When Co replacing Zn in zinc-blende ZnS in F-43m (ground-state configuration in each charge state) is calculated with HSE06 (remark: not checked against measurements), the principal value of the isotropic elastic dipole tensor, P, for q = 0 (positive = expansive) is -0.4 eV. We ran r2SCAN on an In atom (neighbours O at 2.13, 2.13, 2.14, 2.16, 2.17 and 2.35 Å; nearest metal Ga at 2.98 Å; 2.5 Å from the defect) at interstitial H (charge +1; as a hydroxyl; nearest metals In at 2.5 Å, In at 2.5 Å, In at 2.6 Å, In at 3.1 Å and Ga at 3.3 Å) in amorphous 3:2:1 indium-gallium-zinc oxide (remark: such values missed their lab check, which had only other elements; a learned potential made the glass) and found that its C_Q(¹¹⁵In) is 184 MHz and its η (EFG) is 0.26. We ran rev-vdW-DF2 on the band of the In-O stretch of O bonded to Hf and In (one mode per cell) at the reacting site after the step Hf-O-H* + InMe3 → Hf-O-InMe2* + CH4 (earlier: HfCl4 binds at O-H and loses Cl as HCl, then H2O replaces the grafted group's Cl with OH, releasing HCl (three times)) on SiO2(101) (α-cristobalite, 4.9 single silanols/nm²) (cell area 1.6 nm²) (remark: not checked against measurements; the product may have lower forms; less sure, as it couples to atoms that were held) and found that its infrared band strength per cell for out-of-plane polarisation is 130 km/mol. When an ordered monolayer of the amine C4H11N (R-NH2 → RNH2*, R = butyl) on bare Ti(0001) (3.85 molecules per nm², 2 per cell) is calculated with rev-vdW-DF2 (remark: r2SCAN+rVV10's magnetism here may be an artefact; without spin, though the layer may be magnetic), the count of tail torsion angles in the gauche state is 0 per cell, the mean molecule–substrate bond count is 1 per molecule and the mean d(N_mol–Ti_surf) is 2.23 Å. We ran DD-PBE0 on Ge self-diffusion along the Σ9 (221)[1-10] symmetric tilt grain boundary in diamond-cubic Ge (q = 0 e) (remark: not checked against measurements; its electronic state is unsure) and found that its vacancy migration barrier along [11-4] (Ge vacancy) is 0.45 eV. We ran r2SCAN + T-matrix and Boltzmann transport on substitutional Mn in Si (charge state +1, 2 unpaired electrons, free-carrier scattering neglected, defect concentration 1 × 10²⁰ cm⁻³) (remark: this method missed its lab check on dopants that give free carriers; leaves out scattering by the defect's spin or reorientation) and found that its κ_L reduction at room temperature is 54 % and its Δ(1/κ) at room temperature is 7.1 m K/kW. We ran r2SCAN on an In atom (neighbours O at 2.09, 2.11, 2.11, 2.15 and 2.31 Å; nearest metal Ga at 3.09 Å; 4.06 Å from the defect) at an O vacancy holding one H (charge 0; as H on metal; the missing O was bonded to 2 In and 2 Ga; nearest metals Ga at 1.7 Å, Ga at 2.3 Å, In at 2.4 Å, In at 2.6 Å and Ga at 3.6 Å) in indium gallium oxide (amorphous, 1 In per 2 Ga) (remark: not checked against measurements; a learned potential made the glass; it may ionize in a larger cell; this method's Ga and In couplings were 30 to 70% too small in two measured radicals; the isotropic part lacks core polarization; this form is never the stable one in HSE06) and found that its isotropic part of the ¹¹⁵In hyperfine tensor is 125 MHz, its ¹¹⁵In HFCC (smallest-magnitude principal component) is 123 MHz, its intermediate-magnitude principal value of the ¹¹⁵In hyperfine tensor is 123 MHz and its ¹¹⁵In hyperfine coupling tensor principal component (largest in magnitude) is 130 MHz. When a surface Hf atom (bonded to 6 O, and to O of the adsorbate; 1.6 Å below the adsorbate-free surface's top heavy atom) beside the adsorbed product of the step O-H* + Ir(acac)3 → O-Ir(acac)2* + Hacac on hydroxylated m-HfO2(-111) slab with 2.3 singly coordinated and 2.3 bridge-bonded OH groups per nm² of surface (0.76 nm⁻² coverage) is calculated with PBEsol ΔSCF on r2SCAN+rVV10 geometries (remark: its lab check passed, but had no case like this; the product may have lower forms; less sure for a transition metal in a compound), the Hf 4f7/2 core-level shift with respect to the substrate line is 0.10 eV. When the reaction Bi (adatom) + Si (top layer) → Bi (top layer) + Si (adatom) (an adatom's exchange into the top layer) on unpassivated, adsorbate-free Si(001) surface, 2×1 (2.36 nm² surface cell) is calculated with transition-state theory on r2SCAN+rVV10 (remark: not checked against measurements), the log10(k/s⁻¹) at 400 °C is 3.2, the log10(k/s⁻¹) at 600 °C is 5.5, the log10(k/s⁻¹) at 800 °C is 6.9 and the log10(k/s⁻¹) at 1000 °C is 7.9. When the reaction Mo(HN(CH3)2)(N(CH3)2)3(NH2)* → Mo(N(CH3)2)3(NH2)* + HN(CH3)2* on Mo/N-terminated β-Mo2N(001) is calculated with harmonic transition-state theory on r2SCAN+rVV10//rev-vdW-DF2 (remark: the same calculation in rev-vdW-DF2 missed its lab check on barriers; may include the slab's own magnetism; the barrier may be too low, as DFT didn't follow the whole path), the log10 of the forward rate constant in s⁻¹ at 200 °C is 6.4, the log10 of the forward rate constant in s⁻¹ at 300 °C is 7.9, the log10 of the forward rate constant in s⁻¹ at 400 °C is 8.9 and the log10 of the reverse rate constant in s⁻¹ at 300 °C, per site at unit coverages is -0.6. We ran r2SCAN on Hf substituted at the W position in non-crystalline W2C (average over sites) (remark: not checked against measurements; a learned potential made the glass) and found that its site-substitution energy against elemental bulk Hf and W is -1.30 eV. When In_3 cluster on bare TaN(100) with a distorted cubic structure of the substrate (energetically best arrangement flat on the substrate) is calculated with PBEsol (remark: a soft, vacancy-free slab, unlike the real crystal), the r_min(In-In) within the cluster is 3.15 Å, the shortest interatomic distance to N in the surface is 2.37 Å, the net atomic charge summed over the cluster, Bader method is 0.21 e, the μ_spin(cluster), Hirshfeld is 0.0 Bohr magnetons and the adhesion energy of the cluster to the support, without cluster relaxation energy (positive = attractive) is 5.11 eV.